* Ti<sub>4</sub>Ga<sub>2</sub>C<sub>3</sub> (P-3m1): r2SCAN enthalpy of formation -0.79 eV atom⁻¹
* Ba2Sb2O5 (Pnma): r2SCAN enthalpy of formation -2.27 eV atom⁻¹